First-principles data

1. ordered Hf$_{0.0625}$Ti$_{0.9375}$N (space group Im$\bar{3}$m, no. 229): r²SCAN net magnetization 0.00 μB/atom
2. CuTbAsO (space group P4/nmm, no. 129): HSE (remark: 4f moments left out) net magnetization 0.04 μB/atom
3. TaScC$_{2}$ (space group R$\bar{3}$m, no. 166): r2SCAN+rVV10 net magnetization 0.00 μB/atom
4. VLiN$_{2}$ (space group Pna2$_{1}$, no. 33): r²SCAN net magnetization 0.00 μB/atom
5. Fe$_{4}$DyBaO$_{7}$ (space group P1, no. 1): r2SCAN+U (remark: 4f moments left out; the magnetic order is undecided) net magnetization 0.08 μB/atom
6. Ca32Ti7WN32 (space group P1): r2SCANh (remark: the magnetic order is undecided) net magnetization 0.03 μB/atom
7. spiroffite-type Co$_{2}$Te$_{3}$O$_{8}$: r2SCAN+rVV10 net magnetization 0.00 μB/atom
8. Pt5Cu2Si (space group Pbam): r²SCAN net magnetization 0.00 μB/atom
9. Au$_{5}$Ba (space group P6/mmm, no. 191): r2SCAN+rVV10 net magnetization 0.00 μB/atom
10. TlTh$_{3}$C (space group Pm$\bar{3}$m, no. 221): r2SCAN+rVV10 net magnetization 0.00 μB/atom
11. Y$_{2}$Ge$_{3}$ (space group Immm, no. 71): r²SCAN net magnetization 0.00 μB/atom
12. HfSe2Br2 (space group C2/m): r2SCAN+rVV10 net magnetization 0.00 μB/atom
13. HfSmF$_{7}$ (space group P2$_{1}$/c, no. 14): r²SCAN (remark: 4f moments left out) net magnetization 0.00 μB/atom
14. ZrGe$_{3}$ (space group Cmcm, no. 63): r2SCAN+rVV10 net magnetization 0.00 μB/atom
15. Sr3Ni4Cu2P6 (space group Immm): r²SCAN net magnetization 0.00 μB/atom
16. FeNiCuGe2 (space group Pmma): r²SCAN net magnetization 0.00 μB/atom